Simulation summary

SiC (P63mc), interstitial O at the Si core of the basal 90° Shockley partial, 4H polytype, Burgers vector 1/3⟨1-100⟩, line along ⟨11-20⟩, glide plane (0001), core structure: glide set, with the single-period reconstruction, one defect per 12.3 Å of line
functional: r2SCAN
nearest-neighbor distance of O at the dislocation core, charge state 0: 1.59 angstrom
Loewdin partial charge of the oxygen atom at the dislocation core, for overall defect charge 0: -0.82 e
lowest-energy site to core center distance (q = 0): 0.2 angstrom
excess Voronoi volume of its most stable site in the clean dislocation core, for charge state 0: 5.0 %